Simulation summary

Formula	Space group	System	Functional	Remark	Result
bare monoclinic HfO2(001)	-	ordered monolayer of the phosphonic acid C6H6F9O3P (R-PO(OH)2 → RPO3H* + H*, R = 1H,1H,2H,2H-perfluorohexyl, H* on a surface anion), 2.53 molecules per nm², 2 per cell	r²SCAN+rVV10 on rev-vdW-DF2 geometries	this kind of calculation missed its lab check; such changes were mostly too negative; the surface may rebuild to a lower form; protons moved, so the layer isn't quite the equation's product; includes a rearrangement of the surface	change in work function on coating (the step in the vacuum level, with no band bending) -1.09 eV
gaseous Rh(CH3C(O)O)(CO)2	-	-	ωB97X-D3(BJ)	-	dipole moment 0.97 D
amorphous gallium zinc oxide with an atomic Ga:Zn ratio of 1:5	-	O atom (bonded to 1 Ga and 3 Zn; 3.11 Å from the defect) at interstitial H (charge -1; as a hydroxyl; nearest metals Zn at 2.4 Å, Zn at 2.5 Å, Zn at 2.5 Å, Zn at 2.8 Å and Zn at 3.1 Å)	HSE06 on r²SCAN geometries	such values missed their lab check; a learned potential made the glass; it may ionize in a larger cell; metals trap two of the electrons, and in HSE06 such forms are almost never as stable as charge +1; the sign means little, as η is near 1	quadrupole coupling C_Q of ¹⁷O -1.78 MHz
HfZrO4 (HZO)	Pc	defect pair of H in an interstitial position and Ti incorporated on the Hf sublattice, polar orthorhombic phase, Hf and Zr in alternate (001) planes, charge -3, spin 1, about C1 symmetry, nucleus: Ti with 7 O at 2.18 to 2.42 Å, part of the defect and with the most spin	HSE	not checked against measurements	quadrupole coupling eQVzz/h of ⁴⁷Ti -25.5 MHz; field-gradient asymmetry η 0.80
rock-salt magnesia	-	defect pair of Ti incorporated on the Mg sublattice and N incorporated on the O sublattice, lowest-energy configuration for each charge state	HSE	not checked against measurements	relaxation volume (charge 0) 3.9 Å³
adsorbed SiH4 + adsorbed F → adsorbed SiH3 + adsorbed HF on Si-terminated Mo5Si3(110)	-	-	optB88-vdW//rev-vdW-DF2	the same calculation in rev-vdW-DF2 missed its lab check; only an estimate, as no saddle converged	activation barrier from the separately adsorbed reactants 1.43 eV
α-cristobalite SiO2(101) slab with 4.9 single Si–OH groups per square nanometer of surface	-	reaction O-Sc(C5H5)2* + H2O → O-Sc(C5H5)(OH)* + CpH (co-reactant's ligand exchange; following O-H* + ScCp3 → O-Sc(C5H5)2* + CpH; the grafted Sc is bonded to one O and one OH of the surface), 1.63 nm² supercell	r²SCAN+rVV10	-	length of the new Sc-O bond in the product 1.90 Å; length of the new H-O bond in the product 0.99 Å
clean, distorted cubic TaN(100) surface	-	surface N atom (bonded to 2 Ta, and to C of the adsorbate; 0.7 Å above the adsorbate-free surface's top heavy atom) beside intact adsorbed CO2, coverage 0.65 × 10¹⁴ cm⁻²	r²SCAN+rVV10	the thin slab distorts; the surface is metastable, as it has a lower form; a bond of the surface opens	shortest bond length N-Ta 2.07 Å; longest bond length N-Ta 2.09 Å; bond length N-C (to the adsorbate) 1.41 Å
O_i point defect near the interface of a-HfO2 on a-InGa3Zn2O8	-	z = 0.7 Å into a-HfO2 (z = 0 at interface 1), nearest bonded atoms 1 O at q = +2, 2 Hf and 2 Zn at q = -2	HISS	one site in one model; includes a wider rearrangement of the stack; not converged with the cell's size; its depth differs with its charge; the same calculation in HSE06 missed its lab check	transition level above valence band of amorphous InGa3Zn2O8 (+1/0) 1.76 eV
cubic C (carbon)	Fd-3m	Cd at a substitutional site, charge 0, spin 1, about C3v symmetry, nucleus: C with 4 C at 1.48 to 1.56 Å, 1.48 Å from the atom with the most spin, mean of 3 alike	HSE	-	isotropic ¹³C hyperfine coupling a -9.16 MHz; axial ¹³C hyperfine coupling b (A∥ = a + 2b) 0.64 MHz; net spin on the atom (in its Voronoi cell) -0.005 electrons; net s spin on the atom (in its PAW sphere) -0.003 electrons; net p spin on the atom (in its PAW sphere) -0.008 electrons
a Si vacancy near the interface of HfSiO4 on Si(001)	-	8.6 Å into the Si from interface 1, the upper (001) face of Si against HfSiO4, at a site bonded to 4 Si	r²SCAN	one site in one model; the same calculation in HSE06 missed its lab check	transition level above valence band of Si (+1/0) 0.05 eV
ZnTe	F-43m	vacancy of Te, net spin 1 μB at charge +1 and 0 μB at charge 0	HISS	one charge is never the lowest (negative U); one vibration describes it poorly; from an extrapolated curve; such values missed their lab check	Huang Rhys factor (charge +1, from the geometry of charge 0) 120
wurtzite aluminum nitride	P63mc	defect pair of Li incorporated on the Al sublattice and Ga incorporated on the Al sublattice, charge -1, spin 1/2, about Cs symmetry, nucleus: N with 3 Al at 1.82 to 1.85 Å and 1 Li at 1.95 Å, 3.31 Å from the atom with the most spin, mean of 2 alike	HSE	the sign means little, as η is near 1	quadrupole coupling eQVzz/h of ¹⁴N -0.57 MHz; field-gradient asymmetry η 0.97
HfSi-on-HfSi(210) thermal ALD (Si-terminated surface, b < c < a) with HfI4 in the first half-cycle and Si3H8 in the second	-	doses: 10 Pa for 2 s then 100 Pa for 10 s, with 5 s purges	a mean-field microkinetic model on RPBE//rev-vdW-DF2 (worse than guessing on published processes)	this model missed its lab check; some by-products' volatility is assumed; no growth of HfSi; that may be false, as this functional puts deposition too far uphill	net Hf growth per cycle (400 °C) 0.00 atoms/nm²; net Si growth per cycle (400 °C) 0.0067 atoms/nm²
amorphous InGaZnO4 surface carrying 6.9 × 10¹⁴ OH/cm²	-	band of the bend of OH bonded to two Zn (mixed with the bend of OH bonded to Ga and In; the lower in wavenumber of 2 such; one mode per cell) at the reacting site after the step O-H* + O-WF5* → (O)2WF4* + HF (earlier: WF6 binds at O-H and loses F as HF), cell area 1.2 nm²	GGA-PBEsol	such values missed their lab check in r2SCAN+rVV10; one small patch, and a learned potential made the glass; the product may have lower forms	harmonic wavenumber 734 cm-1
amorphous oxide with a metal composition of In:Ga:Zn = 2:1:3	-	O atom (bonded to 2 In and 1 Ga; 3.26 Å from the defect) at an O vacancy (charge 0; the missing O was bonded to 2 In, 1 Ga and 1 Zn; nearest metals In at 1.7 Å, Zn at 1.9 Å, Ga at 2.1 Å, In at 2.7 Å and Zn at 3.7 Å)	LAK on r²SCAN geometries	such values missed their lab check; a learned potential made the glass	quadrupole coupling C_Q of ¹⁷O 5.10 MHz
SiH3SiH2SiH2 adsorbed on Si-terminated NbSi2(10-12) precovered with 16.3 F per nm²	-	1.53 nm² cell	rev-vdW-DF2	the surface itself rearranges; the layer has a lower arrangement that the search missed; may include a further rebuilding of the surface	net Bader charge on the adsorbate 0.27 e; work function change on adsorption -0.50 eV; highest harmonic wavenumber of the adsorbate 2215 cm-1
migration of fluorine in the plane of the coincidence interface between Rh(111) and the Ti-terminated (111) face of TiN	-	16:13 heterointerface supercell, azimuthal angle 13.9°, misfit strain of -0.4% and -0.4% accommodated in TiN	r²SCAN	this method missed its lab check; an idealized interface	segregation energy from its most stable site in bulk Rh (negative if bound) -2.27 eV
reaction CoH(PF3)4(g) + 4 SiH3Cl(g) → CoSi2(cr) + 4 PF3(g) + 2 SiCl2(g) + 13/2 H2(g)	-	-	optB88-vdW//rev-vdW-DF2	this method missed its lab check, putting depositions too far uphill	electronic reaction energy 3.21 eV; reaction free energy with each gas at 1 bar (200 °C) -2.13 eV; reaction free energy with each gas at 1 bar (300 °C) -3.12 eV; reaction free energy with each gas at 1 bar (400 °C) -4.11 eV
(100)-oriented Si0.5Ge0.5 with a 2×1 surface whose dimer atoms each carry one Cl	-	etch step Cl2(g) → Cl (held as an anion, near the surface but with no covalent bond to it) + Cl (on the site's neighbour Ge and the site's own Si), with the surface's Ge-Si (the named bond) parted (the first reaction of Cl2 near the Si-Ge dimer bond of (*Ge)2(*GeCl)SiCl), near the site: one Ge that starts bonded to Cl at 2.16, Si at 2.40, Si at 2.41 and Si at 2.46 Å, 1.22 nm² cell	r²SCAN+rVV10	this method missed its lab check on barriers; another bond may react more easily; one random arrangement of the alloy	activation barrier (from the adsorbed state) 0.55 eV; transition-state energy (relative to the separated reactants) 0.34 eV; reverse barrier 0.61 eV; overall barrier (largest rise from any state to a later one) 0.55 eV
S-for-Si substitution at the commensurate tetragonal MoSi2(110)/β-Si3N4(0001) interface	-	Si replaced by a solute atom 1.0 Å from the interface, coverage one solute per 0.53 nm², 3 and 1 surface cells matched, relative rotation 29.9°, Si3N4 strained 3.1% and 2.8%	r²SCAN	not checked against measurements; an idealized interface, with no sites tried inside the Si3N4	segregation energy from a substitutional site in bulk MoSi2 (negative if bound) -1.45 eV
layered hexagonal GaN co-doped with 16.7 cat% Ca and 16.7 cat% Si, held flat	-	epitaxially strained to the (0001) plane of the wurtzite phase at -2% biaxial strain, single Ga32Ca8Si8N48 SQS	HSE06 on r²SCAN+rVV10 geometries	not checked against measurements	highest filled level relative to the wurtzite film's (aligned at the anions) 0.09 eV; lowest empty level relative to the wurtzite film's (aligned at the anions) -0.79 eV
Mo at the coincidence interface of Rh(111) with two sheets of graphene	-	one solute atom per 0.81 nm², matched at 13:16 surface cells, rotated by 13.9°, graphene strained by -1.6% and -1.6%	r²SCAN+rVV10	the same calculation in r2SCAN missed its lab check; an idealized interface, with no sites tried inside the graphene; the host has moments that may be an artifact	Rice-Wang change in the work of separation per solute atom (negative if embrittling) (solute on the Rh fracture surface) 0.03 eV; change in the work of separation per area (solute on the Rh fracture surface) 0.01 J/m²
single interstitial K atom in a-Ta75Si25	-	relaxation started from the biggest holes in the network, averaged over sites	r²SCAN	a learned potential made the glass	Bader charge of K (at rest) 0.46 e; Bader volume of K (at rest) 13.8 Å³; magnetic moment of K (at rest) 0 μB; distance from K to its nearest atom (at rest) 2.68 Å